Calculated properties

Q: What does PBEsol give for orthorhombic Sr2GaAl2Ge (No. 25)?
A: The energy of formation is -0.44 eV per atom.

Q: What does PBE give for rhombohedral GeNi3Si4 (No. 146)?
A: The energy of formation is -0.03 eV per atom.

Task: estimate the r²SCAN result for monoclinic ordered Si0.25Ge0.75O2 (No. 5) (remark: doubtful: it includes the strain energy of another functional's geometry).
Answer: energy of formation -2.06 eV per atom

Q: What does PBEsol give for GeZrTi2O8 (Cmm2)?
A: The energy of formation is -2.85 eV per atom.